| crystal | case | method | remark | result |
|---|---|---|---|---|
| bixbyite O₃Y₂ | C_{O}, μi = μi(pure element) for every species | rev-vdW-DF2 with HSE06 band edges | not checked against measurements | formation energy with the Fermi level at midgap 9.09 eV; most stable charge state with the Fermi level at midgap 2 e |
| gas-phase reaction e + Zn(SH) → SH⁺ + Zn + 2e | - | r2SCAN-D4//ωB97X-D3(BJ) | not checked against measurements | 0 K thermochemical threshold energy 11.78 eV |